Simulation summary

CoCuSi4 (space group R-3m) / anisotropic Eliashberg theory in PBEsol / Tc (aniso. Eliashberg) 0.5 K
(001)-oriented tetragonal NaAlH4 surface / r2SCAN / VBM depth below vacuum 6.78 eV
Ba2HfZrO6 (space group Fm-3m) / r2SCAN / formation enthalpy -3.62 eV per atom
FeCoAlSi (space group F-43m) / r2SCAN / density 6.60 g/cm³ / energy relative to competing phases 20 meV/atom / cohesive energy Ec 4.81 eV per atom / DOS at EF 0.21 per eV per atom
Pd3Ga (space group I4/mmm) / r2SCAN / magnetic moment 0.00 μB per atom
YGaH2 (space group Cmcm) / r2SCAN / cell volume per atom 12.0 Å3/atom
La3(B3O6)(BH4)2(BO3)(OH) (space group Pm) / HSE06, of the electrons alone, at long wavelengths / birefringence Δn 0.066 / refractive index n 1.614
half-Heusler MgCuSn, compare: mixture / LDA against the same mixture / formation energy with respect to competing phases (LDA) -51 meV/atom